| Crystal | System | Method | Remark | Shortest bond distance around H at the energetically preferred domain-wall site [Å] | AIM charge of H (Bader partitioning) at its optimal site at the domain wall [e] | Shortest H bond length in the preferred domain [Å] | Bader charge of H in its preferred domain [e] |
|---|---|---|---|---|---|---|---|
| proton bound to O at the head-to-tail 90° domain wall on (011) in polar orthorhombic (Pca21) HfO2 | a twin that exchanges b and c, by the operation (a,c,b), charge +1, defect at (0.25, 0.75, 0.75) of the non-polar parent's cell, 3-fold O site, one defect per 74 Å² of wall | r²SCAN+rVV10 | - | 1.00 | 0.60 | 0.97 | 0.57 |
| proton bonded to O at the 180° domain wall on (100) in polar orthorhombic (Pca2₁) Hf0.5Zr0.5O2 | wall retaining the tetragonal pattern and polar-layer alignment, layer-by-layer cation order along [001], q = +1, defect at reduced coordinates (0.25, 0.75, 0.25) of the nonpolar parent structure, 3-fold oxygen site, 51 Å² of wall per defect | r²SCAN+rVV10 | - | 0.97 | 0.57 | 0.97 | 0.57 |
| proton bound to O at the 180° domain wall on (11-20) in R3c LiTaO3 | Y wall, q = +1, defect at rhombohedral fractional coordinates (0.625, 0.875, 0.25) of the non-polar parent, wall area per defect 81 Å² | r²SCAN+rVV10 | the defect changes its form as the wall passes | 0.99 | 0.60 | 0.99 | 0.61 |
| proton bound to O at the 180° domain wall on (100) in tetragonal BaTiO3 | a and b constrained to SrTiO3 substrate values, total defect charge q = +1, defect at x, y, z = (0.5, 0.5, 0) in the non-polar parent phase cell, one per 65 Å² of wall area | r²SCAN+rVV10 | - | 0.97 | 0.53 | 0.97 | 0.53 |
| a proton bound to N at the 180° domain wall on (10-10) in wurtzite GaN | the zigzag inversion boundary IDB*, charge +1, one defect per 99 Å² of wall | r²SCAN+rVV10 | - | 1.02 | 0.30 | 1.01 | 0.25 |